First-principles data

Calculations on orthorhombic Au4Pd3Sr2 [Fmmm] with r²SCAN yield an absorptive part of the interband relative permittivity at 3 eV of 8.2 and an absorptive part of the interband relative permittivity at 5 eV of 5.5.

Calculations on tetragonal InCa5 [P4/mmm] with r²SCAN yield an absorptive part of the interband relative permittivity at 3 eV of 3.4 and an absorptive part of the interband relative permittivity at 5 eV of 3.0.